Computed values

r2SCAN with HSE06 band edges predicts that a Pt contact to CdSe (000-1) (remark: this method failed a lab check: a barrier's change between two contacts on one III–V crystal; this method failed a lab check: a barrier's change between two nitrides or other such compounds on Si or Ge) has an Ec − EF at the interface of 0.0536 eV and an EF − Ev at the interface of 1.36 eV. When Pt on CdSe is measured, the Schottky barrier for electrons is 0.37 eV (298 K, vacuum-cleaved surface, photoresponse).
r2SCAN+rVV10 gives rhombohedral Ga2O3 (01-12) deposited on cubic AlP (110) a work of interfacial separation of 1.44 J/m², a minimum interfacial distance of 1.70 angstrom and a dipole potential step across the interface of -1.01 eV.